lithium tantalate (R3c, no. 161) (LiNbO$_{3}$ structure, strained along the (11-20) normal, in-plane lattice vectors fixed) was studied in r2SCAN, where its distance between the Li-O neighbours that the load stretches most (at 0% tensile strain) equals 2.034 Å, its distance between the Li-O neighbours that the load stretches most (at 1.2% tensile strain) equals 2.069 Å, its distance between the Li-O neighbours that the load stretches most (at 3% tensile strain) equals 2.135 Å, its distance between the Li-O neighbours that the load stretches most (at 6% tensile strain) equals 2.279 Å, its distance between the Li-O neighbours that the load stretches most (at 7.5% tensile strain) equals 2.435 Å and its distance between the Li-O neighbours that the load stretches most (at 8.1% tensile strain) equals 2.517 Å.